DFT results

Task: estimate the HISS result for N on O's site in monoclinic HfO2 (P21/c) (on the O site with 3 Hf neighbours at a mean 2.08 Å, net spin 1 μB at charge +2 and 0 μB at charge +1, in a metastable form at charge +2) (remark: one charge is never the lowest (negative U); the host also self-traps holes; such values missed their lab check).
Answer: vertical photoluminescence energy for hole capture at charge +1 0.68 eV and vertical hole photoionization energy of the defect in charge state +2 3.63 eV

Task: estimate the r2SCAN result for an O atom (bonded to 3 Ga; to 4 Ga without the defect; 3.62 Å from the defect) at interstitial H (charge -1; as a hydroxyl; nearest metals Ga at 2.3 Å, Zn at 2.5 Å, Zn at 2.8 Å, Zn at 2.9 Å and Zn at 3.0 Å) in amorphous oxide of Ga and Zn in the atomic ratio 1:1 (remark: such values missed their lab check; a learned potential made the glass; metals trap two of the electrons, and in HSE06 such forms are almost never as stable as charge +1; includes a lasting rearrangement of the glass).
Answer: electric quadrupole coupling constant C_Q of the O-17 nucleus 3.90 MHz and asymmetry η_Q of the quadrupole coupling tensor 0.89

Q: What does transition-state theory on r2SCAN+rVV10 give for the reaction OH* + ethanedithiol → C2H5S2* + H2O (ethanedithiol = 1,2-ethanedithiol) on methylated amorphous SiO2 (a model of SiOCH), with 2.8 Si-CH3 and 1.4 OH per nm² (1.45 nm² cell, gas at 10 Pa) (remark: this method missed its lab check on sticking probabilities; a lower path may exist; one patch of a glass that a learned potential made; the slab may have a lower form; with estimated vibrations)?
A: The base-10 logarithm of the per-site net rate in s⁻¹ at 150 °C, assuming no competing reactions is -12.1, the base-10 logarithm of the per-site net rate in s⁻¹ at 250 °C, assuming no competing reactions is -9.8, the base-10 logarithm of the per-site net rate in s⁻¹ at 350 °C, assuming no competing reactions is -8.3 and the base-10 logarithm of the per-site net rate in s⁻¹ at 450 °C, assuming no competing reactions is -7.2.

Task: estimate the HSE06 result for a complex of phosphorus at the silicon position and an oxygen vacancy in hafnium(IV) silicate (I4₁/amd) (most stable configuration of each charge state) (remark: a charge isn't stable at this strain; not checked against measurements).
Answer: strain-induced shift in formation energy under +2% in-plane biaxial strain on (001), q = -1, E_F = E_VBM -84 meV

Q: What does PBEsol + Kubo-Greenwood give for Ru randomly substituted for Al in intermetallic Ru₂Al₃ (I4/mmm) (mean over directions with stationary atoms, defect-to-lattice-site ratio 6.0:100, or 10% of the aluminum positions) (remark: not checked against measurements; over 15% unsure, as the sampled cells differ; run without spin, though such a defect may be magnetic)?
A: The residual resistivity ρ_0 is 177 uOhm cm and the concentration-normalised residual resistivity of the defects is 30 μΩ cm per % of sites.

Task: estimate the ωB97M-V/SMD//B3LYP-D4 with no outer waters result for aqueous [Cu(CN)4]³⁻ (tetrahedral, singlet, ligand bound by 4 C; ligand, in any protonation state: cyanide).
Answer: HOMO energy -8.150 eV, energy of the lowest unoccupied molecular orbital (which may be diffuse) 1.569 eV, Gibbs energy of solvation in a continuum solvent -1516.0 kJ/mol and μ (center-of-mass origin) 0.02 D

Q: What does r2SCAN give for Os on Ge's site in diamond-cubic Ge (Fd-3m) (at the measured lattice, charge 0) (remark: such values missed their lab check; one k-point can split like atoms by about 0.3 eV)?
A: The average change in germanium 2p binding energy from its perfect-crystal value for 4 atoms 2.4 Å from the defect center (initial-state approximation) is -0.40 eV and the average change in germanium 2p binding energy from its perfect-crystal value for 12 atoms 4.0 Å from the defect center (initial-state approximation) is -0.05 eV.

Task: estimate the PBEsol on r2SCAN+rVV10 geometries result for a free-standing (101) film of 5 cation layers cut from tetragonal (P42/nmc) ZrO2 (indexed on a 3.6 × 3.6 × 5.2 Å cell, at +1.5% biaxial strain, bare) (remark: not checked against measurements).
Answer: excess energy of the equally strained parent bulk over the zero-strain bulk monoclinic polymorph (P21/c) 92.6 meV per cation

Q: What does HSE06 give for the nickel palladium arsenide NiPdAs (P6̄2m) (r2SCAN-optimized geometry)?
A: The mean Fermi velocity v_F is 5.91 ×10⁵ m/s.

Q: What does PBEsol give for the band of the S-H stretch of SH2 bonded to Zn (the 5th highest in wavenumber of 6 such; one mode per cell) on zinc-blende ZnS(110), with one H2S for each top Zn, a third of them split into SH and H (1.2 nm² cell)?
A: The d_avg of the bonds involved in the stretching mode is 1.402 Å.

Q: What does PBE0-D3(BJ)//ωB97X-D3(BJ) give for the gas-phase dissociation SiH(NsBu2) → Si(NsBu2) + H (remark: not checked against measurements)?
A: The bond dissociation energy at 0 K is 3.07 eV.

Task: estimate the r2SCAN-D4/SMD//B3LYP-D4 with 12 explicit outer waters result for the aqueous half-reaction [MoO3F(OH)(H2O)]²⁻ + e⁻ ⇌ [MoO2F(OH)3]³⁻ (remark: the method's mean absolute error on like measurements is 0.30 V).
Answer: standard potential E° vs. SHE -1.10 V

Q: What does ωB97M-V//ωB97X-D3(BJ) give for the gas-phase dissociation SiMe2(NEtMe)⁻ → SiMe2⁻ + NEtMe (remark: not checked against measurements)?
A: The dissociation energy at 0 K is 3.34 eV.

Q: What does r2SCAN+rVV10//rev-vdW-DF2 give for Ru(CH₃)Cl₃(ads) on Ru(0001) (remark: the same calculation in rev-vdW-DF2 missed its lab check)?
A: The reaction energy to form it from solid ruthenium and gaseous CH₄, HCl and H₂ is -3.20 eV.

Task: estimate the r2SCAN+rVV10//rev-vdW-DF2 result for the dissociation of adsorbed AlH(acac) into adsorbed AlH and adsorbed acac on Al/Rh-terminated RhAl(110) (acac: acetylacetonate) (remark: the same calculation in rev-vdW-DF2 missed its lab check; the saddle has no imaginary mode on a rigid slab; DFT didn't follow the whole path).
Answer: transition-state energy relative to the adsorbed reactant 2.30 eV

Q: What does r2SCAN+rVV10 give for polar orthorhombic (Pca21) Hf0.5Zr0.5O2 with Ba on 3.12% of the cation sites and compensating vacancies on 1.56% of the O sites ((001) film at 0% biaxial strain, one quasi-random Zr16Hf15BaO63 cell) (remark: not checked against measurements)?
A: The unit-cell dimension a is 5.272 Å, the lattice constant b is 5.043 Å and the cell parameter c is 5.090 Å.

Q: What does r2SCAN give for vacancy-mediated migration of copper in nickel monosilicide (Pnma) (substitutional on the Ni site, paired with a Ni vacancy, b < a < c setting) (remark: not checked against measurements; activation energies built on it missed their lab check)?
A: The migration barrier E_m (∥ [010]) is 2.42 eV, the upper-bound activation energy for migration in three dimensions is 2.64 eV and the maximum saddle-point energy of the dopant-moving jumps, with the lowest dopant–vacancy pair as zero is 2.42 eV.

Task: estimate the r2SCAN+rVV10 result for the reaction N-H* + HfI4 → N-HfI3* + HI on β-Si3N4(0001) with 6.0 OH and 6.0 NH per nm² (1.50 nm² cell) (remark: not checked against measurements; other bonds change too; the slab has a lower form).
Answer: reaction energy from the separated reactants to the adsorbed products -0.03 eV, ΔE_rxn (separated reactants → separated products) 0.34 eV and desorption energy of the gaseous by-product 0.37 eV

Task: estimate the HSE06-D3//r2SCAN+rVV10 result for imidazole adsorbed on amorphous Al2O3 with 7.2 OH per nm² (associative (non-dissociative) adsorption at 0.90 nm⁻²) (remark: not checked against measurements; one small patch, and a learned potential made the glass; the surface is metastable, as it has a lower form).
Answer: adsorption energy (negative if bound) -1.52 eV

Task: estimate the PBE0-D3(BJ)//ωB97X-D3(BJ) result for gaseous BH(NMe2) (name: (dimethylamido)hydridoboron) (remark: not checked against measurements; the ion is at best metastable).
Answer: EA_ad -0.22 eV and first VDE of the corresponding monoanion 0.01 eV

Task: estimate the HSE06 result for O on F's site in rutile MgF2 (P42/mnm) (remark: not checked against measurements).
Answer: lowest stable charge state -1 e

Task: estimate the RPBE ΔSCF on r2SCAN+rVV10 geometries result for a W atom (bonded to 6 C) of intact adsorbed W(CO)6 on Mo(110), with half a layer of O in threefold hollows (2×1) (coverage 0.89 per nm²) (remark: its lab check passed, but had no case like this; its calibration, in a metal, may not carry over; at best metastable, as a reacted form is lower; less sure for a transition metal in a compound).
Answer: W 4f7/2 BE (vs. E_F, one-point calibration to experiment) 31.20 eV

Task: estimate the LDA result for Pca2_1 Hf₀.₅Zr₀.₅O₂:Si with 3.12% Si on the cation sublattice and 1.56% uncompensated O vacancies on the O sublattice (stress-free, Zr₁₆Hf₁₅SiO₆₃ SQS supercell, one configuration) (remark: not checked against measurements).
Answer: mean static k value at fixed strain 23.0, direction-averaged optical permittivity 5.49, long-axis (a) static dielectric constant, strain-clamped 20.5, static relative permittivity ε_r along the b axis at constant strain 25.0 and ε_33^S (static, polar axis c) 23.5

Task: estimate the transition-state theory on r2SCAN+rVV10 result for the reaction [CH3O]* + HfCl4 → Cl* + [CH3O]HfCl3 at a full inhibitor layer of trimethoxy(propyl)silane (bound by Si(nPr)(OMe)3 → SiC5H13O2* + CH3O*; 1.7 per nm²) on clean (100) surface of TiN (surface cell area 1.78 nm², p = 10 Pa) (remark: not checked against measurements; from a constrained structure, not a true saddle; in the adsorbed product the ligand only bridges to the surface; its electronic state is in doubt; the top may be a constrained point on the way into the layer; with estimated vibrations).
Answer: base-10 logarithm of the per-site net rate in s⁻¹ at 150 °C, assuming no competing reactions 3.3, base-10 logarithm of the per-site net rate in s⁻¹ at 250 °C, assuming no competing reactions 2.5 and base-10 logarithm of the per-site net rate in s⁻¹ at 350 °C, assuming no competing reactions 2.0

Q: What does HSE06 (partly with r2SCAN force constants) + T-matrix give for gallium at the boron position in zincblende boron monophosphide (neutral charge state) (remark: not checked against measurements)?
A: The resonant frequency of phonon–defect scattering is 4.7 THz.

Task: estimate the HSE06 on r2SCAN+rVV10 geometries result for Gd-Nb co-doped m-ZrO₂ (P21/c), 6.25 cat% Gd and 6.25 cat% Nb (stress-free, Zr₂₈Gd₂Nb₂O₆₄ SQS supercell, one configuration) (remark: not checked against measurements; 4f levels left out).
Answer: highest occupied energy level vs. that of the polar Pca2_1 polymorph, aligned on the anions -0.02 eV and anion-aligned conduction band edge, with the polar Pca21 phase's conduction band edge as zero -0.10 eV

Q: What does HSE06 give for a complex of gallium at the zinc position and a zinc vacancy in zinc monoxide (charge +1, spin 1, about Cs symmetry, nucleus: Zn with 4 O at 1.93 to 2.01 Å, 2.01 Å from the atom with the most spin, mean of 2 alike) (remark: the isotropic part lacks core polarization)?
A: The a_iso(⁶⁷Zn) is -8.89 MHz and the Zn-67 anisotropic HFCC A_dip (A∥ = A_iso + 2A_dip) is 1.07 MHz.

Q: What does HSE06 on r2SCAN+rVV10 geometries give for B-doped layered hexagonal GaN (25% of cation sites, layers held flat) (stress-free, Ga₃₆B₁₂N₄₈ SQS supercell, one configuration) (remark: not checked against measurements)?
A: The energy above the wurtzite phase is 330.9 meV per formula unit.

Task: estimate the r2SCAN result for an O atom (of a hydroxyl; neighbours Ga at 1.83 Å (which has 4 O), Ga at 2.16 Å (4 O); H at 0.976 Å; 0.98 Å from the defect) at an O vacancy holding two H (charge +2; as one H on metal and a hydroxyl; the missing O was bonded to 3 Ga; nearest metals Ga at 2.0 Å, Ga at 2.2 Å, Ga at 2.6 Å, Ga at 3.2 Å and Ga at 3.4 Å) in amorphous In-Ga oxide (In:Ga = 1:5) (remark: not checked against measurements; a learned potential made the glass; without the cell's charged background, about 0.2 eV higher per unit of positive charge; with the core hole its sign may differ).
Answer: initial-state contribution to the O 1s binding energy shift from the average over O atoms in the defect-free film 0.09 eV and initial-state O 1s core-level binding energy shift relative to the same atom in the defect-free structure 0.79 eV

Q: What does HSE06 on r2SCAN geometries give for an In atom (neighbours O at 2.03, 2.08 and 2.13 Å; nearest metal Zn at 2.66 Å; 3.22 Å from the defect) with the most spin in its sphere at an O vacancy holding one H (charge 0; as H on metal; the missing O was bonded to 3 Zn; nearest metals Zn at 1.6 Å, Zn at 1.7 Å, Zn at 2.8 Å, Zn at 3.1 Å and In at 3.2 Å) in amorphous oxide of In and Zn in the atomic ratio 1:2 (remark: a learned potential made the glass; this form is never the stable one in HSE06)?
A: The s-projected atomic spin population (PAW sphere) is 0.077 electrons, the p-projected spin density integrated over the atomic PAW sphere is 0.086 electrons and the d-orbital spin population in the atom's PAW sphere is 0.015 electrons.

Q: What does DD-PBE0 on HSE06 geometries give for a complex of aluminum at the gallium position and a native nitrogen interstitial in gallium mononitride (charge +1, spin 1, about Cs symmetry, nucleus: Ga with 4 N at 1.92 to 1.95 Å, 5.44 Å from the atom with the most spin, mean of 2 alike) (remark: the isotropic part lacks core polarization)?
A: The isotropic hf interaction constant a of ⁶⁹Ga is 7.10 MHz and the ⁶⁹Ga anisotropic hyperfine parameter b (A∥ = a + 2b) is 0.93 MHz.

Q: What does HSE06 + transition-state theory with r2SCAN prefactors give for an O vacancy in amorphous InGaZnO4 of low density (5.24 g/cm³) (168-atom sample no. 7) (remark: a learned potential made the glass; not checked against measurements; corrected for the glass's own relaxation; a lower path may be missing)?
A: The log10 of the defect diffusion coefficient in cm²/s at 100 °C, with the Fermi level at the CBM and trapping at charge 0 is -24.2, the log10 of the defect diffusion coefficient in cm²/s at 200 °C, with the Fermi level at the CBM and trapping at charge 0 is -19.1, the log10 of the defect diffusion coefficient in cm²/s at 300 °C, with the Fermi level at the CBM and trapping at charge 0 is -15.7 and the log10 of the defect diffusion coefficient in cm²/s at 400 °C, with the Fermi level at the CBM and trapping at charge 0 is -13.4.